Relaxed structures from a DFT study of these cases:
- a C vacancy with added H near the interface of SiO2 on the polar faces of 4H-SiC
- a C vacancy near the interface of SiO2 on the polar faces of 4H-SiC

They can include metastable forms and reference structures, such as a clean host or a free molecule. Learned potentials proposed many of the starting structures, and made any amorphous part.

A periodic cell (C90H9O63Si120, charge +1), relaxed in r2SCAN:
282
Lattice="11.0972 0 0 -0.4268 11.089 0 -0.8096 0.6209 25.9901" pbc="T T T"
C 4.085 4.632 0.503
C 4.954 1.632 0.642
C 3.195 7.622 0.622
C 7.986 1.037 0.725
C 0.997 5.298 0.721
C 6.182 6.861 0.693
C 8.301 9.023 0.693
C 10.877 0.107 0.754
C 1.911 2.378 0.753
C 10.039 3.048 0.776
C 7.058 3.888 0.767
C 9.209 6.065 0.806
C 0.21 8.286 0.797
C 5.327 9.813 0.777
C 2.342 10.556 0.751
Si 3.65 2.896 1.226
Si 2.779 5.85 1.162
Si 6.62 2.172 1.333
Si 5.763 5.128 1.283
Si 7.878 7.319 1.34
Si 4.901 8.083 1.323
Si 1.922 8.815 1.335
Si 7.059 10.318 1.256
Si 1.485 0.657 1.369
Si 0.631 3.575 1.372
Si 8.764 4.316 1.374
Si -0.199 6.583 1.425
Si 10.008 9.495 1.366
Si 4.057 11.04 1.352
Si 9.66 1.359 1.48
C 2.777 5.84 3.124
C 6.623 2.15 3.225
C 3.646 2.895 3.159
C 8.765 4.358 3.249
C 5.754 5.111 3.188
C 7.902 7.317 3.227
C 4.902 8.071 3.213
C 1.933 8.803 3.231
C 7.061 10.309 3.182
C 4.061 11.034 3.236
C 1.498 0.664 3.254
C 9.633 1.383 3.317
C 0.649 3.606 3.256
C -0.193 6.571 3.283
C 10.027 9.518 3.252
Si 6.198 0.426 3.844
Si 3.213 1.176 3.848
Si 5.336 3.386 3.827
Si 2.371 4.122 3.815
Si 7.465 5.593 3.84
Si 4.473 6.341 3.814
Si 1.525 7.07 3.845
Si 6.617 8.568 3.824
Si 0.241 1.892 3.907
Si 8.334 2.632 3.863
Si 10.476 4.843 3.877
Si 9.608 7.801 3.878
Si 3.633 9.308 3.859
Si 0.645 10.024 3.872
Si 8.753 10.747 3.884
C 6.2 0.418 5.743
C 8.344 2.635 5.74
C 5.344 3.381 5.734
C 2.379 4.12 5.741
C 7.468 5.594 5.738
C 4.477 6.347 5.726
C 6.613 8.563 5.73
C 3.214 1.171 5.762
C 0.236 1.894 5.786
C 10.479 4.85 5.761
C 1.523 7.072 5.75
C 9.61 7.804 5.767
C 3.635 9.311 5.767
C 0.648 10.027 5.775
C 8.75 10.752 5.771
Si 6.636 2.145 6.329
Si 8.764 4.363 6.348
Si 5.752 5.114 6.346
Si 1.511 0.666 6.398
Si 9.614 1.394 6.362
Si 3.653 2.884 6.388
Si 0.672 3.625 6.373
Si 2.791 5.841 6.381
Si -0.188 6.578 6.364
Si 7.888 7.325 6.352
Si 4.908 8.07 6.367
Si 1.934 8.799 6.388
Si 10.034 9.528 6.391
Si 7.039 10.274 6.379
Si 4.07 11.038 6.389
C 9.621 1.39 8.239
C 6.676 2.15 8.191
C 8.774 4.369 8.23
C 5.741 5.117 8.238
C -0.186 6.584 8.248
C 7.878 7.332 8.235
C 1.509 0.667 8.302
C 3.666 2.869 8.319
C 0.679 3.623 8.26
C 2.784 5.834 8.295
C 4.903 8.072 8.277
C 1.933 8.801 8.29
C 10.029 9.532 8.283
C 7.031 10.276 8.28
C 4.074 11.044 8.315
Si 10.066 3.106 8.836
Si 7.037 3.884 8.788
Si 9.186 6.122 8.819
Si 7.925 0.911 8.87
Si 5.04 1.684 8.935
Si 1.943 2.394 8.927
Si 4.054 4.592 8.924
Si 1.07 5.343 8.912
Si 6.177 6.835 8.884
Si 3.205 7.561 8.921
Si 0.215 8.301 8.902
Si 8.309 9.043 8.898
Si 5.322 9.795 8.924
Si 2.362 10.529 8.918
Si -0.64 11.26 8.902
C 6.992 3.876 10.637
C 10.038 3.091 10.704
C 9.159 6.123 10.672
C 7.897 0.905 10.78
C 1.864 2.393 10.843
C 1.043 5.333 10.832
C 6.15 6.832 10.79
C 3.188 7.545 10.84
C 0.18 8.286 10.8
C 8.276 9.04 10.799
C 5.278 9.832 10.848
C 2.295 10.506 10.818
C -0.681 11.261 10.8
C 4.039 4.534 10.853
Si 8.73 4.361 11.086
Si 6.594 2.157 11.251
Si 1.431 0.657 11.436
Si 9.579 1.42 11.445
Si 5.768 5.08 11.395
Si -0.272 6.554 11.412
Si 7.871 7.294 11.396
Si 1.868 8.76 11.446
Si 9.994 9.533 11.406
Si 7.015 10.286 11.446
Si 0.561 3.625 11.473
Si 2.743 5.821 11.488
Si 4.884 8.051 11.493
H 4.12 1.454 11.582
Si 3.905 10.857 11.618
Si 3.419 2.941 11.656
C 8.704 4.337 12.81
C 1.443 0.664 13.29
C 6.517 2.147 13.253
C 5.787 5.068 13.266
C -0.317 6.517 13.318
C 7.873 7.26 13.295
C 1.848 8.777 13.322
C 9.988 9.547 13.275
C 6.995 10.272 13.331
C 9.544 1.441 13.421
C 0.521 3.615 13.429
C 2.75 5.844 13.391
C 4.894 8.039 13.432
C 3.974 10.936 13.48
C 3.512 2.928 13.552
Si 8.294 2.86 13.823
Si 7.6 5.426 13.801
Si 10.145 4.774 13.867
Si 4.53 6.278 13.944
Si 1.382 7.056 13.932
Si 9.566 7.804 13.868
Si 0.582 10.028 13.916
Si 8.7 10.767 13.941
Si 6.144 0.421 13.953
Si 3.112 1.128 14.024
Si 0.181 1.862 14.016
Si 5.315 3.402 13.952
Si 6.642 8.517 13.983
Si 2.176 4.206 14.11
Si 3.519 9.167 14.094
C 8.646 4.369 15.137
H 1.232 7.132 15.38
O 9.512 7.943 15.496
O 6.071 0.511 15.564
O 2.915 1.005 15.644
O 5.523 3.593 15.579
O 4.777 6.127 15.564
O 6.97 8.568 15.611
O 0.632 10.197 15.559
O 8.713 10.52 15.571
O 0.392 1.644 15.671
O 1.894 4.494 15.708
O 3.29 8.905 15.695
H 8.607 4.383 16.223
Si 8.469 9.012 16.156
Si 1.482 0.526 16.266
Si 5.17 4.868 16.526
Si 6.213 0.763 17.149
H 10.385 1.782 17.118
Si 2.369 5.11 17.144
O 2.432 6.724 17.139
Si 3.06 8.22 17.169
O 7.441 1.791 17.335
O 3.848 4.504 17.379
O 6.253 5.249 17.653
O 8.752 8.97 17.718
O 4.873 1.46 17.75
O 4.533 8.159 17.808
O 6.053 10.396 17.826
O 1.192 11.488 17.859
O 10.005 1.53 17.971
O 2.073 9.092 18.102
Si 8.598 2.16 18.406
O 1.489 4.565 18.378
O 8.72 3.783 18.519
Si 5.572 9.068 18.636
O 8.949 6.491 18.708
Si 8.388 7.995 18.957
O 6.775 8.07 19.04
Si 1.464 10.316 18.979
Si 4.545 2.208 19.16
O 2.979 2.579 19.298
Si 5.875 5.032 19.26
O 5.471 3.481 19.427
Si 8.702 5.083 19.491
Si 1.876 3.679 19.697
H 4.821 5.935 19.712
O 0.047 10.009 19.67
O 8.15 1.457 19.792
O 4.852 9.563 19.977
O 7.222 5.235 20.133
O 0.518 2.98 20.235
O 2.499 10.663 20.194
O 4.969 1.155 20.3
O 9.028 8.598 20.297
O 9.8 4.873 20.649
Si 4.056 10.761 20.688
Si 10.078 9.696 20.843
O 2.441 4.63 20.91
Si 8.662 1.174 21.295
Si -0.527 3.609 21.319
O 9.252 10.999 21.329
O 9.5 2.491 21.747
O 1.072 6.705 21.756
O -0.23 9.031 22.09
O 7.346 0.929 22.22
Si 1.655 5.251 22.194
O 4.523 10.657 22.234
O 0.401 4.235 22.515
Si 0.211 7.642 22.761
Si 5.627 11.512 23.078
O 9.985 6.795 23.199
O 2.538 5.516 23.524
O 5.231 1.561 23.843
O 1.16 7.923 24.05
O 8.852 4.462 24.097
O 4.124 3.7 24.218
O 9.798 2.033 24.314
O 5.101 5.986 24.309
O 3.959 8.179 24.264
O 6.704 8.239 24.272
O 2.417 10.117 24.331
O 8.726 10.377 24.325
O 6.173 10.642 24.312
O 0.022 11.225 24.326
O 2.631 1.587 24.366
Si 9.614 5.876 24.467
Si 3.698 5.176 24.606
Si 4.086 2.205 24.748
Si 5.345 7.51 24.812
Si 2.465 8.561 24.76
Si 7.339 9.665 24.828
Si 1.52 11.315 24.896
Si 9.657 11.622 24.878
Si 8.825 3.12 25.037
O 7.473 2.136 25.317
O -0.069 5.661 25.282
O 8.579 6.771 25.35
H 1.02 3.01 25.648
H 6.278 4.498 25.662
H -0.616 8.86 25.691
H 4.482 10.444 25.675

A periodic cell (C90H9O63Si120, charge -2, net moment 1 μB), relaxed in r2SCAN:
282
Lattice="11.0972 0 0 -0.4268 11.089 0 -0.8096 0.6209 25.9901" pbc="T T T"
C 4.056 4.631 0.489
C 4.924 1.63 0.622
C 3.165 7.622 0.605
C 10.842 0.104 0.738
C 7.953 1.034 0.713
C 1.878 2.376 0.728
C 0.964 5.296 0.703
C 6.152 6.859 0.676
C 8.268 9.021 0.679
C 2.311 10.555 0.73
C 10.004 3.045 0.757
C 7.025 3.884 0.75
C 9.174 6.061 0.792
C 0.175 8.284 0.776
C 5.297 9.81 0.757
Si 3.617 2.892 1.217
Si 2.746 5.85 1.154
Si 6.59 2.169 1.328
Si 5.734 5.126 1.28
Si 7.847 7.316 1.338
Si 4.872 8.081 1.318
Si 1.887 8.813 1.324
Si 7.026 10.315 1.259
Si 4.028 11.036 1.342
Si 1.451 0.656 1.358
Si 0.596 3.572 1.36
Si 8.729 4.312 1.372
Si -0.233 6.58 1.415
Si 9.976 9.493 1.362
Si 9.624 1.358 1.476
C 3.612 2.894 3.13
C 2.743 5.843 3.092
C 1.459 0.662 3.228
C 6.589 2.144 3.206
C 0.606 3.602 3.227
C 8.728 4.351 3.235
C 5.724 5.109 3.168
C 7.869 7.315 3.212
C 4.873 8.067 3.193
C 1.897 8.801 3.203
C 9.992 9.515 3.236
C 7.028 10.305 3.171
C 4.029 11.029 3.212
C 9.595 1.381 3.304
C -0.23 6.567 3.261
Si 6.164 0.424 3.847
Si 3.176 1.171 3.833
Si 5.305 3.383 3.819
Si 2.326 4.127 3.79
Si 7.434 5.59 3.842
Si 4.442 6.336 3.81
Si 1.488 7.068 3.834
Si 6.585 8.566 3.83
Si 3.599 9.299 3.849
Si 0.203 1.889 3.904
Si 8.294 2.627 3.874
Si 10.437 4.839 3.874
Si 9.575 7.799 3.878
Si 0.612 10.02 3.865
Si 8.719 10.746 3.889
C 6.163 0.413 5.73
C 3.175 1.166 5.716
C 8.296 2.628 5.743
C 5.309 3.38 5.701
C 2.323 4.135 5.673
C 10.435 4.846 5.741
C 7.441 5.592 5.721
C 4.449 6.338 5.704
C 1.485 7.071 5.719
C 6.584 8.561 5.723
C 3.6 9.293 5.732
C 0.615 10.02 5.748
C 0.195 1.891 5.769
C 9.579 7.802 5.753
C 8.718 10.75 5.764
Si 3.59 2.905 6.329
Si 5.729 5.104 6.35
Si 1.479 0.659 6.391
Si 9.574 1.393 6.386
Si 6.582 2.14 6.361
Si 0.635 3.627 6.365
Si 8.726 4.357 6.367
Si 2.753 5.838 6.366
Si -0.22 6.571 6.365
Si 7.86 7.321 6.363
Si 4.877 8.06 6.372
Si 1.902 8.79 6.383
Si 10.006 9.526 6.397
Si 7.006 10.277 6.397
Si 4.025 11.019 6.372
C 6.581 2.136 8.224
C 3.569 2.923 8.161
C 0.639 3.625 8.227
C 8.735 4.353 8.233
C 5.736 5.106 8.213
C 2.753 5.839 8.245
C -0.212 6.573 8.233
C 7.861 7.328 8.232
C 4.02 11.012 8.248
C 1.478 0.653 8.259
C 9.571 1.388 8.252
C 4.882 8.061 8.26
C 1.904 8.785 8.265
C 10.007 9.529 8.273
C 7.005 10.283 8.283
Si 4.83 1.696 8.831
Si 6.996 3.858 8.844
Si 9.165 6.107 8.83
Si 7.856 0.93 8.927
Si 1.91 2.391 8.914
Si 10.048 3.104 8.855
Si 4.036 4.606 8.911
Si 1.062 5.33 8.901
Si 6.159 6.819 8.897
Si 3.184 7.546 8.922
Si 0.197 8.29 8.901
Si 8.29 9.046 8.907
Si 5.291 9.793 8.93
Si 2.326 10.512 8.919
Si -0.659 11.264 8.913
C 10.078 3.093 10.713
C 7.042 3.877 10.687
C 4.102 4.631 10.746
C 9.182 6.118 10.677
C 7.871 0.937 10.835
C 1.902 2.335 10.753
C 1.074 5.316 10.807
C 6.186 6.829 10.792
C 3.188 7.534 10.828
C 0.187 8.268 10.788
C 8.288 9.047 10.797
C 5.29 9.784 10.831
C 2.292 10.457 10.8
C -0.67 11.25 10.802
Si 4.34 2.153 11.021
Si 8.764 4.351 11.113
Si 1.495 0.674 11.392
Si 9.594 1.423 11.443
Si 0.7 3.566 11.43
Si 5.762 5.068 11.374
Si 2.815 5.749 11.435
Si -0.234 6.534 11.393
Si 7.89 7.296 11.386
Si 1.893 8.763 11.418
Si 10.012 9.529 11.391
Si 7 10.293 11.437
Si 6.593 2.218 11.519
Si 4.897 8.049 11.456
Si 3.962 10.998 11.538
H 3.516 3.07 12.78
C 8.763 4.326 12.841
C 1.506 0.666 13.282
C 5.824 5.059 13.292
C -0.265 6.52 13.302
C 7.914 7.262 13.289
C 1.885 8.777 13.302
C 10.021 9.543 13.266
C 7.024 10.271 13.334
C 9.607 1.44 13.432
C 0.598 3.607 13.42
C 2.795 5.819 13.377
C 4.923 8.034 13.412
C 6.663 2.178 13.487
C 4.021 10.94 13.479
Si 7.656 5.426 13.804
Si 9.611 7.799 13.848
C 3.586 2.94 13.883
Si 8.391 2.871 13.915
Si 10.228 4.778 13.851
Si 4.557 6.276 13.926
Si 1.443 7.053 13.894
Si 0.623 10.029 13.884
Si 8.737 10.77 13.923
Si 6.176 0.417 13.982
Si 0.248 1.859 13.987
Si 6.664 8.514 13.956
Si 3.563 9.195 14.048
Si 3.178 1.11 14.055
Si 5.402 3.418 14.088
Si 2.22 4.207 14.166
C 8.776 4.419 15.164
H 1.291 7.137 15.344
O 9.542 7.935 15.49
O 0.616 10.168 15.548
O 6.062 0.392 15.616
O 4.758 6.174 15.579
O 6.986 8.553 15.604
O 8.734 10.512 15.568
O 2.953 0.886 15.684
O 0.432 1.641 15.668
O 5.682 3.695 15.711
O 1.819 4.578 15.747
O 3.314 8.903 15.674
Si 8.485 8.998 16.121
Si 1.488 0.491 16.24
H 8.765 4.476 16.25
Si 5.179 4.96 16.569
H 10.403 1.785 17.077
Si 3.079 8.25 17.135
Si 6.215 0.75 17.155
Si 2.357 5.158 17.152
O 2.427 6.768 17.203
O 7.447 1.779 17.325
O 3.838 4.545 17.39
O 8.731 8.955 17.704
O 4.887 1.483 17.757
O 6.196 5.394 17.753
O 4.546 8.183 17.809
O 6.065 10.432 17.931
O 1.144 11.494 17.857
O 10.028 1.609 17.955
O 2.118 9.134 18.104
Si 8.596 2.174 18.38
O 1.494 4.607 18.412
O 8.657 3.794 18.55
O 8.916 6.491 18.73
Si 5.559 9.08 18.665
Si 8.367 8.004 18.948
Si 1.463 10.337 18.958
O 6.761 8.091 19.101
Si 4.551 2.23 19.152
O 2.982 2.592 19.309
Si 5.84 5.078 19.329
O 5.461 3.512 19.447
Si 8.661 5.091 19.515
Si 1.879 3.694 19.696
O 0.059 9.993 19.675
O 8.168 1.45 19.771
H 4.785 5.937 19.861
O 4.803 9.549 20.006
O 0.521 2.99 20.24
O 7.2 5.253 20.2
O 2.475 10.71 20.197
O 4.972 1.17 20.296
O 9.028 8.599 20.288
O 9.783 4.874 20.655
Si 4.033 10.782 20.68
Si 10.077 9.694 20.83
O 2.438 4.624 20.936
Si 8.66 1.171 21.275
Si -0.537 3.611 21.311
O 9.252 10.998 21.324
O 9.496 2.487 21.738
O 1.04 6.697 21.752
O -0.251 9.028 22.093
O 7.337 0.932 22.199
Si 1.634 5.25 22.2
O 4.496 10.685 22.233
O 0.381 4.233 22.519
Si 0.179 7.635 22.757
Si 5.612 11.533 23.063
O 9.947 6.792 23.186
O 2.507 5.532 23.53
O 5.223 1.592 23.821
O 1.128 7.912 24.043
O 8.821 4.452 24.074
O 4.075 3.702 24.196
O 3.926 8.176 24.246
O 2.62 1.571 24.335
O 9.764 2.029 24.299
O 5.07 5.987 24.29
O 6.663 8.25 24.252
O 2.373 10.107 24.306
O 8.697 10.375 24.309
O 6.152 10.655 24.293
O -0.008 11.235 24.308
Si 9.574 5.87 24.455
Si 3.669 5.178 24.609
Si 4.063 2.208 24.736
Si 5.312 7.511 24.805
Si 2.434 8.556 24.755
Si 7.306 9.67 24.823
Si 1.492 11.312 24.884
Si 9.626 11.621 24.871
Si 8.792 3.116 25.029
O 7.443 2.13 25.299
O -0.107 5.664 25.26
O 8.526 6.754 25.329
H 0.987 3.008 25.623
H 6.249 4.494 25.646
H -0.657 8.861 25.671
H 4.458 10.44 25.656

A periodic cell (C90H9O63Si120, charge -2, net moment 1 μB), relaxed in r2SCAN:
282
Lattice="11.0972 0 0 -0.4268 11.089 0 -0.8096 0.6209 25.9901" pbc="T T T"
C 4.051 4.635 0.487
C 4.922 1.633 0.625
C 3.162 7.625 0.608
C 10.84 0.108 0.74
C 7.95 1.037 0.716
C 1.875 2.38 0.731
C 0.961 5.299 0.706
C 6.148 6.862 0.679
C 8.265 9.026 0.681
C 2.308 10.558 0.733
C 10.002 3.049 0.76
C 7.022 3.887 0.752
C 9.172 6.065 0.792
C 0.172 8.288 0.778
C 5.294 9.813 0.761
Si 3.614 2.896 1.218
Si 2.743 5.853 1.156
Si 6.587 2.173 1.331
Si 5.729 5.128 1.28
Si 7.844 7.32 1.338
Si 4.869 8.084 1.32
Si 1.885 8.817 1.326
Si 7.023 10.318 1.26
Si 4.025 11.04 1.345
Si 1.449 0.659 1.36
Si 0.594 3.576 1.363
Si 8.726 4.316 1.371
Si -0.236 6.584 1.416
Si 9.973 9.497 1.363
Si 9.622 1.362 1.477
C 3.609 2.898 3.134
C 2.741 5.846 3.097
C 1.457 0.665 3.232
C 6.586 2.149 3.21
C 0.604 3.606 3.231
C 8.725 4.356 3.235
C 5.72 5.112 3.17
C 7.866 7.319 3.213
C 4.87 8.07 3.196
C 1.895 8.805 3.206
C 9.989 9.519 3.238
C 7.025 10.309 3.173
C 4.026 11.033 3.216
C 9.592 1.384 3.305
C -0.232 6.572 3.262
Si 6.161 0.428 3.85
Si 3.174 1.175 3.837
Si 5.301 3.387 3.824
Si 2.325 4.129 3.795
Si 7.43 5.594 3.841
Si 4.439 6.34 3.813
Si 1.486 7.073 3.837
Si 6.582 8.57 3.832
Si 0.2 1.893 3.904
Si 8.292 2.632 3.873
Si 10.434 4.844 3.872
Si 9.572 7.803 3.879
Si 3.597 9.303 3.853
Si 0.609 10.023 3.867
Si 8.716 10.749 3.89
C 6.161 0.418 5.734
C 3.172 1.17 5.724
C 8.296 2.634 5.741
C 5.303 3.382 5.709
C 2.321 4.136 5.683
C 10.431 4.854 5.739
C 7.436 5.597 5.721
C 4.446 6.342 5.708
C 1.483 7.076 5.722
C 6.582 8.566 5.726
C 3.599 9.298 5.736
C 0.191 1.895 5.77
C 9.576 7.807 5.754
C 0.612 10.025 5.752
C 8.714 10.754 5.765
Si 3.587 2.906 6.344
Si 1.474 0.663 6.39
Si 9.57 1.397 6.385
Si 6.583 2.145 6.361
Si 0.626 3.633 6.36
Si 8.722 4.364 6.364
Si 5.726 5.108 6.353
Si 2.75 5.843 6.371
Si -0.223 6.578 6.366
Si 7.857 7.325 6.364
Si 4.875 8.064 6.375
Si 1.9 8.795 6.387
Si 10.002 9.53 6.398
Si 7.003 10.281 6.4
Si 4.024 11.023 6.378
C 6.588 2.143 8.219
C 3.568 2.918 8.192
C 0.623 3.633 8.221
C 8.731 4.364 8.228
C 5.734 5.109 8.216
C 2.748 5.842 8.249
C -0.215 6.581 8.233
C 7.858 7.333 8.233
C 1.469 0.661 8.264
C 9.568 1.392 8.251
C 4.88 8.064 8.263
C 1.903 8.794 8.268
C 10.004 9.533 8.274
C 7.002 10.287 8.287
C 4.02 11.018 8.256
Si 4.849 1.697 8.85
Si 10.029 3.113 8.848
Si 6.998 3.864 8.845
Si 9.163 6.115 8.832
Si 7.856 0.933 8.928
Si 1.886 2.403 8.881
Si 4.036 4.613 8.919
Si 1.055 5.338 8.906
Si 6.157 6.822 8.902
Si 3.182 7.552 8.927
Si 0.197 8.297 8.904
Si 8.286 9.048 8.91
Si 5.289 9.795 8.937
Si 2.328 10.521 8.924
Si -0.667 11.265 8.912
C 10.031 3.099 10.704
C 7.051 3.894 10.689
C 4.099 4.643 10.742
C 9.185 6.132 10.679
C 7.895 0.926 10.838
C 1.751 2.363 10.754
C 1.061 5.322 10.811
C 6.186 6.827 10.793
C 3.186 7.539 10.828
C 0.19 8.28 10.789
C 8.29 9.048 10.798
C 5.295 9.777 10.837
C 2.297 10.476 10.807
C -0.667 11.255 10.801
Si 4.584 2.078 11.089
Si 8.756 4.377 11.124
H 2.688 2.748 11.182
Si 1.474 0.65 11.428
Si 5.756 5.066 11.389
Si 2.813 5.75 11.449
Si -0.234 6.551 11.402
Si 7.888 7.298 11.395
Si 1.895 8.766 11.429
Si 10.01 9.531 11.398
Si 7.005 10.286 11.448
Si 9.603 1.42 11.457
Si 0.578 3.613 11.46
Si 4.899 8.041 11.467
Si 6.73 2.241 11.567
Si 3.967 10.958 11.572
C 8.773 4.329 12.852
C 1.514 0.661 13.294
C 5.832 5.054 13.291
C -0.258 6.524 13.307
C 7.919 7.261 13.293
C 1.89 8.773 13.308
C 10.025 9.543 13.266
C 7.033 10.267 13.338
C 9.617 1.44 13.439
C 0.595 3.605 13.413
C 2.806 5.816 13.366
C 4.927 8.03 13.416
C 6.696 2.178 13.506
C 4.031 10.932 13.489
Si 7.653 5.421 13.812
C 3.619 2.901 13.888
Si 8.406 2.877 13.943
Si 10.241 4.784 13.87
Si 4.564 6.265 13.926
Si 1.458 7.037 13.901
Si 9.615 7.799 13.854
Si 0.628 10.024 13.894
Si 8.744 10.768 13.93
Si 6.186 0.415 13.992
Si 0.263 1.858 13.995
Si 6.667 8.509 13.963
Si 3.207 1.152 14.064
Si 5.356 3.394 14.067
Si 2.301 4.139 14.099
Si 3.569 9.191 14.063
C 8.791 4.426 15.175
H 1.299 7.132 15.349
O 9.545 7.936 15.493
O 6.079 0.375 15.62
O 4.766 6.169 15.576
O 6.99 8.551 15.608
O 0.585 10.148 15.554
O 8.736 10.511 15.572
O 2.961 0.8 15.681
O 0.449 1.633 15.672
O 5.75 3.71 15.684
O 1.838 4.573 15.684
O 3.316 8.885 15.68
Si 8.489 8.998 16.127
Si 1.494 0.465 16.24
H 8.779 4.483 16.261
Si 5.194 4.938 16.55
H 10.42 1.783 17.087
Si 2.369 5.121 17.098
Si 3.079 8.223 17.139
Si 6.217 0.746 17.157
O 2.443 6.736 17.194
O 7.451 1.772 17.327
O 3.849 4.508 17.358
O 4.888 1.481 17.75
O 6.193 5.389 17.749
O 8.735 8.954 17.709
O 4.545 8.177 17.818
O 6.062 10.428 17.939
O 1.139 11.471 17.859
O 10.031 1.601 17.958
O 2.108 9.103 18.105
Si 8.6 2.169 18.379
O 1.498 4.574 18.363
O 8.661 3.79 18.548
O 8.916 6.486 18.729
Si 5.559 9.074 18.67
Si 8.368 7.998 18.95
Si 1.462 10.314 18.956
Si 4.548 2.226 19.145
O 6.764 8.086 19.101
O 2.979 2.58 19.311
Si 5.833 5.073 19.32
O 5.456 3.507 19.448
Si 8.656 5.087 19.512
Si 1.874 3.691 19.666
O 0.06 9.978 19.681
O 8.17 1.449 19.772
H 4.778 5.931 19.856
O 4.814 9.539 20.018
O 0.515 2.994 20.222
O 7.194 5.248 20.194
O 2.478 10.691 20.192
O 4.971 1.162 20.287
O 9.028 8.59 20.294
O 9.774 4.872 20.658
Si 4.035 10.775 20.677
Si 10.075 9.687 20.833
O 2.426 4.635 20.903
Si 8.662 1.17 21.274
Si -0.536 3.609 21.301
O 9.248 10.991 21.325
O 9.504 2.481 21.738
O 1.039 6.702 21.748
O -0.256 9.03 22.103
O 7.339 0.935 22.202
Si 1.635 5.25 22.179
O 4.492 10.69 22.234
O 0.386 4.232 22.508
Si 0.179 7.634 22.757
Si 5.611 11.535 23.061
O 9.948 6.789 23.187
O 2.513 5.526 23.511
O 5.224 1.592 23.826
O 1.129 7.906 24.046
O 8.817 4.455 24.078
O 4.08 3.703 24.202
O 3.924 8.18 24.25
O 2.619 1.573 24.34
O 9.761 2.033 24.303
O 5.069 5.99 24.292
O 6.663 8.251 24.257
O 2.368 10.108 24.309
O 8.696 10.378 24.313
O 6.149 10.657 24.293
O -0.01 11.24 24.312
Si 9.574 5.871 24.456
Si 3.665 5.181 24.601
Si 4.064 2.209 24.738
Si 5.31 7.513 24.806
Si 2.43 8.556 24.756
Si 7.304 9.673 24.823
Si 1.49 11.315 24.886
Si 9.623 11.625 24.873
Si 8.788 3.119 25.03
O 7.44 2.134 25.304
O -0.108 5.663 25.264
O 8.529 6.76 25.33
H 0.984 3.011 25.627
H 6.244 4.496 25.648
H -0.659 8.865 25.673
H 4.455 10.444 25.659
